Simulation summary

r2SCAN meta-GGA predicts that the SnHgLi2Te4(211) surface [I-42m, no. 121] has a surface energy of 0.31 J m⁻².

r2SCAN meta-GGA predicts that the VAlCa2O5(101) surface [Ima2, no. 46] (remark: may be polar) has a surface energy of 1.57 J m⁻².

r2SCAN meta-GGA predicts that the Pt2MnTi(102) surface [P4/mmm, no. 123] has a surface energy of 1.77 J m⁻².

r2SCAN+rVV10 predicts that the (100) surface of rock-salt SnSe [Fm-3m] has a surface energy of 0.34 J m⁻².

r2SCAN meta-GGA predicts that the Ga4Co8Fe3Hf(11-20) surface [R-3m, no. 166] has a surface energy of 2.13 J m⁻².

r2SCAN meta-GGA predicts that the half-Heusler BiAuCa(210) surface has a surface energy of 0.73 J m⁻².

r2SCAN meta-GGA gives the AgLa5S8(112) surface [I-4, no. 82] a surface energy of 0.67 J m⁻².

r2SCAN meta-GGA gives the CdLuCsTe3(010) surface [Cmcm, no. 63] a surface energy of 0.19 J m⁻².

r2SCAN meta-GGA gives the SrSi7P10(001) surface [P1, no. 1] (remark: may be polar) a surface energy of 0.76 J m⁻².

r2SCAN meta-GGA gives the FeSbTe(001) surface [P21/c, no. 14] a surface energy of 0.52 J m⁻².

r2SCAN meta-GGA gives the AlTi2Si3(001) surface [Amm2, no. 38] a surface energy of 1.64 J m⁻².

r2SCAN meta-GGA gives the Fe3ZrGe2(10-12) surface [P63/mmc, no. 194] a surface energy of 1.97 J m⁻².

r2SCAN meta-GGA gives the Fe2Mn3Si3(0001) surface [P63/mcm, no. 193] a surface energy of 1.90 J m⁻².

r2SCAN meta-GGA predicts that the Ni2Th(001) surface [Cmmm, no. 65] (no spin) has a surface energy of 1.64 J m⁻².

r2SCAN meta-GGA predicts that the Mn2YGe2(103) surface [I4/mmm, no. 139] has a surface energy of 1.01 J m⁻².

r2SCAN meta-GGA gives the (221) surface of Cs2LiSbCl6 [Fm-3m] (remark: perhaps lowered by a distortion) a surface energy of 0.20 J m⁻².

DFT (PBEsol) gives the PbNi6Y12(111) surface [Im-3, no. 204] (no spin) a surface energy of 1.20 J m⁻².

r2SCAN meta-GGA predicts that the (110) surface of Ca(SH)2 [Pnnm] has a surface energy of 0.33 J m⁻².

r2SCAN meta-GGA predicts that the (11-1) surface of Ba8Sb4O17 [Cm] has a surface energy of 0.56 J m⁻².

r2SCAN meta-GGA predicts that the Mg2Si2AsP3(210) surface [C2, no. 5] has a surface energy of 0.88 J m⁻².

r2SCAN meta-GGA predicts that the monocalcium aluminate(010) surface [P21/m, no. 11] has a surface energy of 1.10 J m⁻².

r2SCAN meta-GGA predicts that the spinel V2MnO4(311) surface has a surface energy of 1.44 J m⁻².

r2SCAN+rVV10 predicts that the InZnSbSe(01-18) surface [R3m, no. 160] has a surface energy of 0.42 J m⁻².

r2SCAN meta-GGA predicts that the ordered In0.5Al0.5N(100) surface [Pmc21, no. 26] has a surface energy of 1.85 J m⁻².

r2SCAN meta-GGA gives the Zn4Pt2Y(110) surface [P42/mnm, no. 136] a surface energy of 1.19 J m⁻².

r2SCAN meta-GGA gives the Co2ThH6(11-22) surface [P6/mmm, no. 191] a surface energy of 1.03 J m⁻².

r2SCAN meta-GGA gives the (10-12) surface of Zr2CoCuSn2 [P3m1] a surface energy of 1.60 J m⁻².

r2SCAN meta-GGA predicts that the scheelite-type yttrium orthovanadate(211) surface [I41/a, no. 88] has a surface energy of 1.03 J m⁻².

r2SCAN+rVV10 predicts that the (110) surface of KInSe2 [I4/mcm] (remark: may be polar) has a surface energy of 0.99 J m⁻².

r2SCAN+rVV10 gives the SbB3O6(111) surface [C2, no. 5] a surface energy of 0.79 J m⁻².

r2SCAN meta-GGA predicts that the Al3Mn(112) surface [P42/mnm, no. 136] (remark: perhaps lowered by a distortion) has a surface energy of 1.45 J m⁻².

r2SCAN meta-GGA gives the (11-20) surface of CaMn6GaGe5 [P-6m2] a surface energy of 1.17 J m⁻².